Computed values

MACE-MPA-0+D3(BJ) (machine-learned potential) run on Ba2HfO4 [I4/mmm], at 15 GPa finished: shear modulus (VRH average) = 66.50 GPa, aggregate Young's modulus Y (VRH) = 178.0 GPa, elastic stiffness constant C11 = 335.1 GPa, elastic stiffness constant C12 = 97.19 GPa, elastic stiffness constant C13 = 114.1 GPa, elastic stiffness constant C33 = 327.3 GPa
r2SCAN run on BaTeWO6 [P3] finished: shear modulus (VRH average) = 17.78 GPa, aggregate Young's modulus Y (VRH) = 47.48 GPa, elastic stiffness constant C11 = 101.7 GPa, elastic stiffness constant C12 = 78.43 GPa, elastic stiffness constant C13 = 29.29 GPa
PET-OMat-S (machine-learned potential) run on Ti3Nb2Ru3 [Cmmm] finished: shear modulus (VRH average) = 72.36 GPa, aggregate Young's modulus Y (VRH) = 192.9 GPa, ν (Hill average) = 0.333, longitudinal sound velocity vl (polycrystalline) = 5.879 km/s, polycrystalline shear wave velocity = 2.940 km/s, θD from elastic constants = 392.2 K
SevenNet-l3i5 (machine-learned potential) run on Ni7Ge [P-6m2] finished: shear modulus (VRH average) = 65.94 GPa, aggregate Young's modulus Y (VRH) = 177.9 GPa, elastic stiffness constant C11 = 292.2 GPa, elastic stiffness constant C12 = 167.5 GPa, elastic stiffness constant C13 = 130.6 GPa, elastic stiffness constant C33 = 325.1 GPa
PET-MAD-S 1.6 (machine-learned potential) run on BeCu2SnTe4 [I-4] finished: shear modulus (VRH average) = 22.65 GPa, aggregate Young's modulus Y (VRH) = 58.97 GPa, elastic stiffness constant C11 = 68.13 GPa, elastic stiffness constant C12 = 41.29 GPa, elastic stiffness constant C13 = 39.95 GPa, elastic stiffness constant C33 = 67.20 GPa
MACE-MPA-0 (machine-learned potential) run on rock-salt PuSb finished: shear modulus (VRH average) = 24.20 GPa, aggregate Young's modulus Y (VRH) = 62.10 GPa, elastic stiffness constant C11 = 132.7 GPa, elastic stiffness constant C12 = 5.19 GPa, elastic stiffness constant C44 = 10.93 GPa, ν (Hill average) = 0.283
PET-MAD-S 1.6 (machine-learned potential) run on Ta4Mo3 [P6/mmm] finished: shear modulus (VRH average) = 97.46 GPa, aggregate Young's modulus Y (VRH) = 253.7 GPa, elastic stiffness constant C11 = 356.6 GPa, elastic stiffness constant C12 = 158.2 GPa, elastic stiffness constant C13 = 133.3 GPa, elastic stiffness constant C33 = 356.2 GPa
HSE06+D3(BJ) run on C14H20MnN2O10 [P-1] finished: shear modulus (VRH average) = 7.32 GPa, aggregate Young's modulus Y (VRH) = 19.27 GPa, largest local magnetic moment (spin contribution) = 4.473 μ_B, ν (Hill average) = 0.315
PET-OMat-S (machine-learned potential) run on YAuSi [P63/mmc] finished: shear modulus (VRH average) = 46.44 GPa, aggregate Young's modulus Y (VRH) = 119.5 GPa, elastic stiffness constant C11 = 195.2 GPa, elastic stiffness constant C12 = 82.93 GPa, elastic stiffness constant C13 = 64.06 GPa, elastic stiffness constant C33 = 94.07 GPa
MACE-MPA-0 (machine-learned potential) run on MgZr3C [Pm-3m] finished: shear modulus (VRH average) = 56.34 GPa, aggregate Young's modulus Y (VRH) = 144.9 GPa, elastic stiffness constant C11 = 180.4 GPa, elastic stiffness constant C12 = 78.96 GPa, elastic stiffness constant C44 = 60.45 GPa, ν (Hill average) = 0.286
MACE-MPA-0 (machine-learned potential) run on Ni4Cu5 [I4/mmm] finished: shear modulus (VRH average) = 63.40 GPa, aggregate Young's modulus Y (VRH) = 166.9 GPa, elastic stiffness constant C11 = 257.1 GPa, elastic stiffness constant C12 = 62.60 GPa, elastic stiffness constant C13 = 132.4 GPa, elastic stiffness constant C33 = 192.0 GPa
r2SCAN+rVV10 run on SbCl3 [P-31m] finished: shear modulus (VRH average) = 5.38 GPa, aggregate Young's modulus Y (VRH) = 14.03 GPa, elastic stiffness constant C11 = 27.37 GPa, elastic stiffness constant C12 = 14.46 GPa, elastic stiffness constant C13 = 3.39 GPa
CHGNet 0.3.0 (machine-learned potential) run on Mg2Ni [Fm-3m] finished: shear modulus (VRH average) = 16.29 GPa, aggregate Young's modulus Y (VRH) = 44.01 GPa, elastic stiffness constant C11 = 84.83 GPa, elastic stiffness constant C12 = 31.18 GPa, elastic stiffness constant C44 = 11.53 GPa, ν (Hill average) = 0.350
PET-OMAD-S (machine-learned potential) run on B5Al2As3Sb4 [R3m] finished: shear modulus (VRH average) = 41.30 GPa, aggregate Young's modulus Y (VRH) = 106.2 GPa, elastic stiffness constant C11 = 122.7 GPa, elastic stiffness constant C12 = 37.61 GPa, elastic stiffness constant C13 = 69.41 GPa, elastic stiffness constant C33 = 180.0 GPa
PET-OMat-S (machine-learned potential) run on Cd3PCl3 [Pm] finished: shear modulus (VRH average) = 7.15 GPa, aggregate Young's modulus Y (VRH) = 18.97 GPa, ν (Hill average) = 0.326, longitudinal sound velocity vl (polycrystalline) = 2.820 km/s, polycrystalline shear wave velocity = 1.434 km/s, θD from elastic constants = 150.2 K
PET-OMat-S+D3(BJ) (machine-learned potential) run on CdI2-type SiS2 finished: shear modulus (VRH average) = 29.58 GPa, aggregate Young's modulus Y (VRH) = 74.42 GPa, elastic stiffness constant C11 = 186.8 GPa, elastic stiffness constant C12 = 42.44 GPa, elastic stiffness constant C13 = 19.98 GPa, elastic stiffness constant C33 = 42.21 GPa